Calculated properties

BiSn, (001) slab, about 10 Å thick
functional: DFT-r2SCAN
density of states N(E) averaged over approximately EF ± 0.2 eV: 0.506 states/eV per atom

4H-tin disulfide, ultrathin sheet, 1 layer
functional: PBE+D3
E_vac − E_VBM: 7.09 eV
experiment: SnS2 (P-3m1): ionisation energy 6.44 eV (single crystal, 300 K, slight surface contamination, possible band bending, XPS)

rock-salt HfN in Fm-3m, Mo substituting for Hf, 1 in 16
functional: DFT-PBEsol
density of states N(E) averaged over approximately EF ± 0.4 eV: 0.282 states/eV per atom

α-quartz silica in P3221, (0001)-oriented surface, 5.4 Å film
functional: PBEsol+D3
remark: doubtful: it includes the strain energy of another functional's geometry
surface energy: 2.43 J m-2
experiment: SiO2 (quartz, P3121): mean surface energy 0.78 J/m² (powder)

ZnSiO3 in Imm2, neutral Zn-on-Si antisite (site 2 of 2), 30-atom cell, from the pure elements
functional: AM05
remark: doubtful: it includes the strain energy of another functional's geometry
E_form: 7.09 eV

Cd2SeTe in R3m, Sb substituting for Cd (next to 3 Se and 1 Te), 1 in 14
functional: DFT-PBE
a: 4.567 Å
unit cell dimension c: 22.18 Å
average distance from the impurity site to the 4 nearest atoms: 2.966 Å
change in average atomic volume: 1.427 %

CdZnHg2Te4 in I-42m
functional: Stillinger-Weber (force field)
B0: 45 GPa

TlYbSSe in R3m, neutral S on the Se site, 28-atom cell, from the pure elements
functional: DFT-PBEsol
remark: doubtful
E_form: -0.22 eV